First-principles data

According to HSE06 on r2SCAN geometries, an O atom (bonded to 4 Zn; 3.15 Å from the defect) at an O vacancy holding one H (charge +1; as H on metal; the missing O was bonded to 1 In, 1 Ga and 1 Zn; nearest metals Ga at 2.0 Å, Zn at 2.0 Å, In at 2.5 Å, Zn at 3.2 Å and In at 3.4 Å) in amorphous InGaZnO4 (remark: such values missed their lab check; a learned potential made the glass; the sign means little, as η is near 1) has a ¹⁷O quadrupolar coupling constant C_Q of -2.00 MHz.